Relaxed structures from a DFT study of As on N's site in AlN (P63mc)

They can include metastable forms and reference structures, such as a clean host or a free molecule. Learned potentials proposed many of the starting structures, and made any amorphous part.

A periodic cell (Al80AsN79), relaxed in HSE06:
160
Lattice="-12.4285 0 0 6.2142 -5.3817 9.9579 -1.5536 13.4542 0" pbc="T T T"
Al -12.426 1.791 0.008
Al -9.318 1.787 0
Al -6.22 1.799 0.015
Al -3.107 1.806 0.02
Al -7.771 4.484 -0.001
Al -4.661 4.484 0.005
Al -6.213 7.166 0.004
Al -3.109 7.166 0.004
Al -7.772 9.866 0.013
Al -1.548 9.866 0.013
Al -12.424 12.557 0.013
Al -9.325 12.556 0.015
N -10.873 4.42 1.787
N -9.267 7.208 1.786
N -0.053 7.207 1.786
N -10.87 -0.904 1.907
N -7.77 -0.904 1.909
N -4.656 -0.89 1.893
N -1.56 -0.899 1.89
N -9.318 1.781 1.897
N -6.219 1.797 1.911
N -3.106 1.803 1.912
N 0.002 1.783 1.902
N -7.778 4.489 1.905
N -4.661 4.482 1.905
N -1.543 4.489 1.904
N -6.209 7.173 1.896
N -3.112 7.174 1.897
N -10.875 9.852 1.902
N -7.764 9.87 1.905
N -4.661 9.869 1.891
N -1.556 9.869 1.904
Al -10.875 6.278 2.069
Al -10.872 0.889 2.489
Al -7.767 0.89 2.491
Al -4.66 0.902 2.487
Al -1.558 0.892 2.481
Al -9.332 3.579 2.483
Al -6.221 3.592 2.496
Al -3.101 3.596 2.497
Al 0.012 3.581 2.484
Al -7.772 6.29 2.484
Al -4.661 6.278 2.484
Al -1.549 6.291 2.484
Al -9.313 8.961 2.487
Al -6.21 8.968 2.48
Al -3.11 8.97 2.481
Al -0.008 8.961 2.488
Al -10.875 11.647 2.495
Al -7.759 11.665 2.482
Al -4.663 11.66 2.481
Al -1.559 11.663 2.48
As 1.553 6.274 4.339
N -9.321 -1.805 4.393
N -6.19 -1.767 4.383
N -3.115 -1.794 4.385
N -0.018 -1.766 4.381
N -7.747 0.866 4.389
N -4.657 0.909 4.39
N -1.58 0.876 4.382
N 1.555 0.875 4.392
N -9.286 3.493 4.387
N -0.035 3.495 4.388
N -6.219 3.588 4.395
N -3.103 3.595 4.396
N -7.683 6.291 4.389
N -4.661 6.274 4.38
N -1.638 6.294 4.389
N -9.264 9.046 4.392
N -6.203 8.973 4.387
N -3.118 8.978 4.39
N -0.058 9.047 4.395
Al -7.761 -0.918 4.968
Al -4.651 -0.877 4.976
Al -1.57 -0.899 4.969
Al 1.553 -0.914 4.978
Al -9.294 1.727 4.978
Al -0.027 1.728 4.974
Al -6.214 1.793 4.974
Al -3.108 1.802 4.973
Al -7.782 4.489 4.976
Al -4.662 4.487 4.968
Al -1.539 4.493 4.977
Al -6.165 7.181 4.983
Al -3.157 7.184 4.983
Al -7.726 9.917 4.975
Al -4.663 9.873 4.975
Al -1.593 9.922 4.982
Al 1.554 9.853 4.986
Al 1.554 4.173 5.098
Al -9.063 7.328 5.1
Al -0.259 7.33 5.102
N -6.203 -3.584 6.876
N -3.107 -3.593 6.873
N -0.011 -3.576 6.886
N 3.107 -3.594 6.891
N -7.769 -0.91 6.865
N -4.656 -0.892 6.883
N -1.554 -0.903 6.864
N 1.552 -0.906 6.88
N -6.215 1.792 6.881
N -3.105 1.797 6.881
N -0.001 1.777 6.874
N 3.109 1.776 6.876
N -7.778 4.489 6.878
N -4.661 4.494 6.864
N -1.542 4.492 6.879
N -6.204 7.177 6.886
N -3.116 7.178 6.886
N 1.554 4.413 6.96
N -9.264 7.209 6.962
N -0.057 7.212 6.964
Al -3.098 -1.802 7.449
Al -7.772 0.879 7.449
Al -6.214 3.6 7.442
Al -3.107 3.603 7.443
Al 1.553 6.276 7.409
Al -6.217 -1.795 7.452
Al -0.005 -1.788 7.476
Al 3.107 -1.796 7.47
Al -4.659 0.901 7.463
Al -1.551 0.884 7.451
Al 1.553 0.888 7.47
Al -0.021 3.562 7.504
Al 3.128 3.561 7.504
Al -7.742 6.271 7.509
Al -4.66 6.279 7.479
Al -1.579 6.273 7.51
Al -6.211 8.97 7.473
Al -3.109 8.971 7.476
Al -0.01 9.001 7.513
Al 3.116 8.998 7.509
N -6.231 -1.808 9.339
N -3.088 -1.811 9.337
N -1.536 0.883 9.337
N 4.643 0.883 9.337
N -6.215 3.611 9.333
N -3.106 3.612 9.334
N 1.552 6.277 9.34
N -4.66 -4.486 9.371
N -1.55 -4.489 9.375
N 1.553 -4.467 9.398
N 4.657 -4.472 9.395
N -0.002 -1.792 9.376
N 3.106 -1.79 9.372
N -4.66 0.897 9.384
N 1.553 0.893 9.368
N -0.013 3.577 9.389
N 3.12 3.578 9.39
N -7.758 6.275 9.394
N -4.66 6.279 9.377
N -1.562 6.276 9.396
Al -4.659 -0.948 9.878
Al -6.257 1.819 9.876
Al -3.063 1.82 9.876
Al 1.553 4.486 9.942
Al 0.005 7.177 9.946
Al 3.1 7.173 9.944
Al 4.663 -0.898 9.956
Al -4.661 4.482 9.954

A periodic cell (Al80AsN79, charge +2, net moment 2 μB), relaxed in HSE06:
160
Lattice="-12.4285 0 0 6.2142 -5.3817 9.9579 -1.5536 13.4542 0" pbc="T T T"
Al -12.435 1.771 0.002
Al -6.217 1.793 0.011
Al -3.111 1.801 0.019
Al -4.662 4.478 0.001
Al -7.758 9.883 0.006
Al -4.662 9.867 -0.001
Al -1.564 9.882 0.003
Al -12.427 12.559 0.002
Al -9.32 12.558 0.006
Al -6.209 12.563 0.004
Al -3.118 12.556 0.001
Al -10.875 6.263 1.697
N -10.875 4.411 1.796
N -9.28 7.204 1.817
N -0.041 7.204 1.818
N -10.874 -0.904 1.895
N -7.765 -0.903 1.901
N -4.655 -0.89 1.9
N -1.564 -0.9 1.895
N -9.316 1.773 1.889
N -6.215 1.794 1.907
N -3.109 1.8 1.91
N -0.004 1.774 1.895
N -7.776 4.485 1.898
N -4.662 4.481 1.902
N -1.546 4.486 1.898
N -6.213 7.173 1.895
N -3.109 7.175 1.895
N -10.875 9.862 1.891
N -7.761 9.874 1.898
N -4.662 9.868 1.897
N -1.559 9.872 1.894
Al -10.874 0.886 2.48
Al -7.76 0.888 2.488
Al -4.66 0.902 2.496
Al -1.565 0.889 2.486
Al -9.316 3.56 2.465
Al -6.215 3.584 2.492
Al -3.108 3.588 2.494
Al -0.007 3.562 2.467
Al -7.763 6.277 2.463
Al -4.661 6.273 2.472
Al -1.559 6.279 2.463
Al -9.316 8.99 2.471
Al -6.212 8.97 2.478
Al -3.11 8.973 2.478
Al -0.006 8.99 2.471
Al -10.875 11.663 2.484
Al -7.758 11.672 2.485
Al -4.666 11.661 2.492
Al -1.56 11.67 2.477
As 1.553 6.241 4.191
N -9.321 -1.785 4.383
N -6.189 -1.758 4.388
N -3.119 -1.797 4.397
N -0.017 -1.757 4.375
N -7.741 0.875 4.39
N -4.658 0.911 4.403
N -1.588 0.879 4.389
N 1.553 0.886 4.384
N -9.284 3.499 4.371
N -0.042 3.498 4.372
N -6.22 3.589 4.398
N -3.103 3.595 4.399
N -7.751 6.288 4.376
N -4.661 6.27 4.371
N -1.572 6.29 4.376
N -6.213 8.966 4.383
N -3.108 8.972 4.384
N -9.279 9.067 4.375
N -0.043 9.065 4.376
Al -7.761 -0.906 4.969
Al -4.65 -0.872 4.991
Al -1.573 -0.899 4.972
Al 1.551 -0.902 4.974
Al -9.291 1.72 4.971
Al -0.034 1.719 4.97
Al -6.209 1.793 4.987
Al -3.113 1.8 4.988
Al -7.779 4.473 4.977
Al -4.662 4.482 4.969
Al -1.545 4.475 4.978
Al -6.171 7.181 4.973
Al -3.153 7.184 4.973
Al -7.72 9.935 4.97
Al -4.664 9.867 4.972
Al -1.599 9.942 4.975
Al 1.553 9.896 4.983
Al 1.55 4.104 5.071
Al -9.028 7.412 5.104
Al -0.299 7.414 5.108
N -6.213 -3.594 6.866
N -3.107 -3.601 6.867
N -0.001 -3.585 6.873
N 3.106 -3.586 6.879
N -7.772 -0.906 6.866
N -4.658 -0.89 6.914
N -1.551 -0.905 6.868
N 1.551 -0.902 6.874
N -6.209 1.791 6.912
N -3.112 1.794 6.913
N 0.001 1.786 6.868
N 3.104 1.787 6.868
N 1.552 4.448 6.902
N -7.78 4.49 6.871
N -4.661 4.495 6.865
N -1.542 4.491 6.872
N -9.304 7.197 6.911
N -6.217 7.172 6.868
N -3.103 7.174 6.867
N -0.019 7.199 6.913
Al -6.229 -1.802 7.447
Al -3.09 -1.812 7.444
Al -7.781 0.881 7.448
Al -1.542 0.88 7.449
Al -6.214 3.608 7.442
Al -3.108 3.609 7.443
Al 0 -1.791 7.472
Al 3.102 -1.789 7.468
Al -4.66 0.898 7.49
Al 1.552 0.888 7.465
Al -0.021 3.567 7.493
Al 3.126 3.567 7.493
Al -7.749 6.268 7.495
Al -4.66 6.283 7.468
Al -1.573 6.268 7.497
Al 1.552 6.272 7.457
Al -6.213 8.968 7.465
Al -3.105 8.968 7.468
Al 0 9.01 7.51
Al 3.102 9.005 7.506
N -6.244 -1.823 9.337
N -3.078 -1.825 9.336
N -1.527 0.882 9.343
N 4.632 0.883 9.342
N -6.222 3.624 9.338
N -3.1 3.624 9.339
N 1.55 6.275 9.349
N -4.663 -4.487 9.361
N -1.544 -4.494 9.363
N 1.555 -4.477 9.386
N 4.649 -4.485 9.382
N 0.003 -1.799 9.369
N 3.103 -1.796 9.367
N 1.553 0.891 9.364
N -0.005 3.582 9.377
N 3.11 3.584 9.377
N -7.771 6.286 9.374
N -4.659 6.287 9.363
N -1.55 6.285 9.377
N -4.661 0.894 9.508
Al -3.097 -3.614 9.95
Al -4.66 -1.02 9.852
Al -1.546 -0.909 9.949
Al 4.651 -0.907 9.95
Al -6.307 1.85 9.857
Al -3.014 1.851 9.857
Al -4.661 4.5 9.946
Al 0.014 1.788 9.956
Al 3.091 1.789 9.956

A periodic cell (Al80AsN79, charge +1, net moment 1 μB), relaxed in HSE06:
160
Lattice="-12.4285 0 0 6.2142 -5.3817 9.9579 -1.5536 13.4542 0" pbc="T T T"
Al -12.433 1.779 0.005
Al -9.313 1.777 0
Al -6.216 1.796 0.012
Al -3.11 1.802 0.015
Al -7.762 4.48 0
Al -4.661 4.483 0.004
Al -1.56 4.48 -0.001
Al -7.761 9.88 0.007
Al -1.56 9.879 0.005
Al -12.427 12.559 0.007
Al -9.321 12.558 0.011
N -10.874 4.423 1.818
Al -10.871 6.277 1.837
N -9.269 7.208 1.817
N -0.047 7.206 1.821
N -10.873 -0.903 1.902
N -7.766 -0.903 1.907
N -4.655 -0.888 1.897
N -1.562 -0.897 1.893
N -9.317 1.778 1.896
N -6.215 1.796 1.91
N -3.108 1.801 1.909
N -0.002 1.78 1.899
N -7.773 4.488 1.904
N -4.661 4.484 1.905
N -1.547 4.489 1.904
N -6.207 7.179 1.891
N -3.113 7.18 1.892
N -10.875 9.858 1.9
N -7.759 9.876 1.9
N -4.661 9.873 1.894
N -1.56 9.874 1.897
Al -10.874 0.888 2.487
Al -7.761 0.889 2.493
Al -4.659 0.902 2.495
Al -1.563 0.892 2.487
Al -9.315 3.568 2.482
Al -6.214 3.587 2.497
Al -3.107 3.59 2.499
Al -0.006 3.57 2.482
Al -7.753 6.283 2.482
Al -4.66 6.279 2.481
Al -1.567 6.284 2.484
Al -9.311 8.985 2.484
Al -6.209 8.972 2.482
Al -3.112 8.975 2.482
Al -0.01 8.985 2.487
Al -10.874 11.657 2.492
Al -7.757 11.67 2.488
Al -4.665 11.664 2.49
Al -1.561 11.669 2.482
As 1.55 6.277 4.309
N -9.32 -1.796 4.39
N -6.187 -1.762 4.39
N -3.118 -1.792 4.395
N -0.019 -1.759 4.38
N -7.742 0.868 4.393
N -4.657 0.909 4.401
N -1.586 0.877 4.39
N 1.554 0.881 4.39
N -9.278 3.492 4.381
N -0.045 3.493 4.381
N -6.216 3.584 4.4
N -3.106 3.59 4.4
N -7.677 6.287 4.382
N -4.661 6.273 4.376
N -1.646 6.291 4.383
N -6.205 8.974 4.388
N -3.117 8.98 4.389
N -9.265 9.059 4.383
N -0.058 9.059 4.386
Al -7.76 -0.914 4.972
Al -4.651 -0.873 4.991
Al -1.572 -0.898 4.975
Al 1.552 -0.909 4.977
Al -9.29 1.722 4.976
Al -0.032 1.723 4.974
Al -6.209 1.791 4.987
Al -3.113 1.801 4.988
Al -7.772 4.485 4.974
Al -4.662 4.487 4.971
Al -1.55 4.489 4.976
Al -6.158 7.182 4.981
Al -3.164 7.186 4.981
Al -7.721 9.926 4.976
Al -4.664 9.875 4.978
Al -1.598 9.932 4.981
Al 1.553 9.868 4.982
Al 1.552 4.136 5.061
Al -9.03 7.352 5.063
Al -0.292 7.353 5.07
N -6.206 -3.586 6.875
N -3.107 -3.592 6.875
N -0.008 -3.578 6.882
N 3.106 -3.591 6.883
N -7.77 -0.907 6.871
N -4.657 -0.886 6.911
N -1.553 -0.901 6.872
N 1.552 -0.903 6.878
N -6.21 1.791 6.907
N -3.111 1.795 6.908
N 0 1.784 6.873
N 3.107 1.783 6.874
N 1.553 4.443 6.911
N -7.776 4.49 6.874
N -4.661 4.496 6.869
N -1.545 4.493 6.875
N -9.288 7.198 6.914
N -6.208 7.179 6.882
N -3.114 7.18 6.882
N -0.037 7.203 6.921
Al -6.214 3.606 7.446
Al -3.107 3.609 7.447
Al 1.551 6.28 7.44
Al -6.223 -1.798 7.456
Al -3.094 -1.804 7.454
Al -0.002 -1.789 7.476
Al 3.104 -1.794 7.469
Al -7.777 0.881 7.453
Al -4.659 0.901 7.495
Al -1.545 0.885 7.454
Al 1.553 0.888 7.467
Al -0.02 3.571 7.49
Al 3.126 3.57 7.49
Al -7.748 6.273 7.494
Al -4.661 6.283 7.478
Al -1.576 6.275 7.497
Al -6.211 8.971 7.473
Al -3.108 8.972 7.475
Al -0.006 9.001 7.5
Al 3.108 8.996 7.495
N -6.236 -1.813 9.348
N -3.084 -1.815 9.347
N -1.529 0.885 9.345
N 4.637 0.886 9.345
N -6.219 3.619 9.341
N -3.102 3.62 9.341
N 1.551 6.279 9.344
N -4.661 -4.485 9.37
N -1.547 -4.489 9.372
N 1.553 -4.472 9.386
N 4.653 -4.48 9.381
N 0.001 -1.794 9.374
N 3.105 -1.793 9.37
N 1.553 0.893 9.365
N -0.006 3.585 9.376
N 3.112 3.586 9.376
N -7.767 6.284 9.379
N -4.66 6.284 9.374
N -1.555 6.284 9.382
N -4.66 0.898 9.482
Al -4.659 -0.988 9.877
Al -6.291 1.841 9.877
Al -3.029 1.843 9.876
Al 0.012 1.791 9.957
Al 3.095 1.792 9.957
Al -4.661 4.493 9.954
Al 1.552 4.489 9.951
Al 0.004 7.182 9.955
Al 3.098 7.176 9.953

A periodic cell (Al80AsN79), relaxed in HSE06:
160
Lattice="-12.4285 0 0 6.2142 -5.3817 9.9579 -1.5536 13.4542 0" pbc="T T T"
Al -12.426 1.791 0.007
Al -6.22 1.799 0.014
Al -3.107 1.806 0.018
Al -4.661 4.484 0.004
Al -6.213 7.166 0.003
Al -3.109 7.166 0.003
Al -7.772 9.866 0.012
Al -1.549 9.866 0.011
Al -12.424 12.557 0.012
Al -9.325 12.556 0.014
N -10.874 4.42 1.786
N -9.267 7.207 1.785
N -0.053 7.207 1.785
N -10.871 -0.904 1.906
N -7.77 -0.904 1.908
N -4.656 -0.89 1.892
N -1.56 -0.899 1.889
N -9.318 1.781 1.895
N -6.219 1.797 1.91
N -3.106 1.803 1.911
N 0.002 1.783 1.901
N -7.778 4.489 1.904
N -4.661 4.482 1.904
N -1.543 4.489 1.903
N -6.209 7.173 1.895
N -3.112 7.174 1.896
N -10.875 9.851 1.901
N -7.764 9.87 1.904
N -4.661 9.869 1.889
N -1.556 9.869 1.903
Al -10.875 6.278 2.069
Al -10.872 0.889 2.488
Al -7.767 0.89 2.49
Al -4.66 0.902 2.486
Al -1.558 0.892 2.48
Al -9.332 3.579 2.481
Al -6.221 3.592 2.495
Al -3.101 3.596 2.496
Al 0.012 3.581 2.483
Al -7.772 6.29 2.483
Al -4.661 6.278 2.483
Al -1.549 6.291 2.483
Al -9.313 8.961 2.486
Al -6.211 8.968 2.479
Al -3.11 8.97 2.48
Al -0.008 8.961 2.487
Al -10.875 11.647 2.494
Al -7.759 11.664 2.481
Al -4.663 11.66 2.48
Al -1.559 11.663 2.479
As 1.553 6.274 4.338
N -9.321 -1.806 4.392
N -6.19 -1.767 4.382
N -3.115 -1.794 4.384
N -0.018 -1.766 4.38
N -7.747 0.866 4.388
N -4.657 0.909 4.389
N -1.58 0.876 4.381
N 1.555 0.875 4.391
N -9.286 3.493 4.386
N -0.036 3.495 4.387
N -6.219 3.588 4.394
N -3.103 3.595 4.395
N -7.683 6.291 4.388
N -4.661 6.274 4.379
N -1.639 6.294 4.388
N -9.264 9.046 4.391
N -6.203 8.973 4.386
N -3.118 8.978 4.389
N -0.058 9.047 4.394
Al -7.761 -0.918 4.967
Al -4.651 -0.877 4.975
Al -1.57 -0.899 4.968
Al 1.553 -0.914 4.977
Al -9.294 1.727 4.977
Al -0.027 1.728 4.973
Al -6.214 1.793 4.973
Al -3.108 1.802 4.972
Al -7.782 4.489 4.975
Al -4.662 4.487 4.967
Al -1.539 4.493 4.976
Al -6.165 7.181 4.982
Al -3.157 7.184 4.982
Al -7.726 9.917 4.974
Al -4.663 9.873 4.974
Al -1.593 9.922 4.981
Al 1.554 9.853 4.985
Al 1.554 4.173 5.097
Al -9.062 7.328 5.099
Al -0.259 7.33 5.101
N -6.203 -3.584 6.875
N -3.107 -3.593 6.872
N -0.011 -3.576 6.885
N 3.107 -3.594 6.89
N -7.769 -0.91 6.863
N -4.656 -0.892 6.882
N -1.554 -0.903 6.863
N 1.552 -0.906 6.879
N -6.215 1.792 6.88
N -3.105 1.797 6.88
N -0.001 1.777 6.873
N 3.109 1.776 6.875
N -7.778 4.489 6.877
N -4.661 4.494 6.863
N -1.543 4.491 6.878
N -6.204 7.177 6.885
N -3.116 7.178 6.885
N 1.554 4.413 6.959
N -9.264 7.209 6.961
N -0.057 7.212 6.963
Al -3.098 -1.802 7.448
Al -7.772 0.879 7.448
Al -1.551 0.883 7.45
Al -6.214 3.6 7.441
Al -3.107 3.602 7.442
Al 1.553 6.276 7.408
Al -6.217 -1.795 7.451
Al -0.005 -1.788 7.475
Al 3.107 -1.796 7.468
Al -4.659 0.901 7.462
Al 1.553 0.887 7.469
Al -0.021 3.562 7.503
Al 3.128 3.561 7.503
Al -7.742 6.271 7.508
Al -4.66 6.278 7.478
Al -1.579 6.273 7.509
Al -6.211 8.97 7.472
Al -3.11 8.971 7.475
Al -0.01 9.001 7.512
Al 3.116 8.998 7.508
N -6.231 -1.808 9.338
N -3.088 -1.811 9.336
N -1.536 0.883 9.336
N 4.643 0.883 9.335
N -6.215 3.61 9.332
N -3.106 3.612 9.333
N 1.552 6.277 9.339
N -4.66 -4.487 9.37
N -1.55 -4.489 9.374
N 1.553 -4.467 9.397
N 4.657 -4.472 9.394
N -0.002 -1.792 9.375
N 3.106 -1.79 9.371
N -4.66 0.897 9.383
N 1.553 0.893 9.367
N -0.013 3.577 9.388
N 3.12 3.578 9.389
N -7.758 6.275 9.393
N -4.66 6.279 9.376
N -1.562 6.276 9.395
Al -4.659 -0.948 9.876
Al -6.257 1.819 9.875
Al -3.064 1.82 9.875
Al 1.553 4.486 9.941
Al 0.005 7.177 9.945
Al 3.1 7.173 9.943
Al -3.104 -3.595 9.957
Al -1.557 -0.898 9.956
Al 4.663 -0.898 9.955
Al -4.661 4.482 9.953
